Calculations on an isolated Ni adatom at the A-type step (square microfacet) of Pd(111) with transition-state theory on RPBE with PBEsol's prefactor (remark: the same calculation in r2SCAN+rVV10 missed its lab check on barriers; the slab's magnetism may be an artefact) yield a per-path rate constant for interlayer hopping down the step at 25 °C of 710 s⁻¹, a per-path rate constant for interlayer hopping down the step at 100 °C of 61000 s⁻¹, a per-path rate constant for interlayer hopping down the step at 250 °C of 9.7e+06 s⁻¹ and a per-path rate constant for interlayer hopping down the step at 400 °C of 1.6e+08 s⁻¹.

Calculations on a single Sb adatom at a close-packed step of Au(100) with transition-state theory on r2SCAN+rVV10 (remark: this method missed its lab check on barriers) yield a per-path rate constant for interlayer hopping down the step at 25 °C of 5.9e-08 s⁻¹, a per-path rate constant for interlayer hopping down the step at 100 °C of 0.00051 s⁻¹, a per-path rate constant for interlayer hopping down the step at 250 °C of 16 s⁻¹ and a per-path rate constant for interlayer hopping down the step at 400 °C of 4800 s⁻¹.

Calculations on a single Mg adatom at an A step (with a square microfacet) of Zn(0001) with transition-state theory on PBEsol with r2SCAN+rVV10's prefactor (remark: the same calculation in r2SCAN+rVV10 missed its lab check on barriers; only a scale, as the barrier is under 3 kT) yield a per-path rate constant for interlayer hopping down the step at 25 °C of 3.8e+11 s⁻¹, a per-path rate constant for interlayer hopping down the step at 100 °C of 5e+11 s⁻¹, a per-path rate constant for interlayer hopping down the step at 250 °C of 6.7e+11 s⁻¹ and a per-path rate constant for interlayer hopping down the step at 400 °C of 7.9e+11 s⁻¹.

Calculations on a single Ta adatom at a B step (with a triangular microfacet) of Ru(0001) with transition-state theory on PBEsol (remark: the same calculation in r2SCAN+rVV10 missed its lab check on barriers; the prefactor is assumed, and may be tenfold off) yield a per-path rate constant for interlayer hopping down the step at 25 °C of 0.41 s⁻¹, a per-path rate constant for interlayer hopping down the step at 100 °C of 150 s⁻¹, a per-path rate constant for interlayer hopping down the step at 250 °C of 120000 s⁻¹ and a per-path rate constant for interlayer hopping down the step at 400 °C of 5e+06 s⁻¹.

With transition-state theory on PBEsol, we obtain for a single Zn adatom at a close-packed step of Rh(100) (remark: the same calculation in r2SCAN+rVV10 missed its lab check on barriers) a per-path rate constant for interlayer hopping down the step at 25 °C of 0.0079 s⁻¹, a per-path rate constant for interlayer hopping down the step at 100 °C of 7.4 s⁻¹, a per-path rate constant for interlayer hopping down the step at 250 °C of 18000 s⁻¹ and a per-path rate constant for interlayer hopping down the step at 400 °C of 1.3e+06 s⁻¹.

Calculations on an isolated Co adatom at the A-type step (square microfacet) of Os(0001) with transition-state theory on r2SCAN+rVV10 (remark: this method missed its lab check on barriers) yield a per-path rate constant for interlayer hopping down the step at 25 °C of 1.8e+06 s⁻¹, a per-path rate constant for interlayer hopping down the step at 100 °C of 3.2e+07 s⁻¹, a per-path rate constant for interlayer hopping down the step at 250 °C of 8.6e+08 s⁻¹ and a per-path rate constant for interlayer hopping down the step at 400 °C of 5.4e+09 s⁻¹.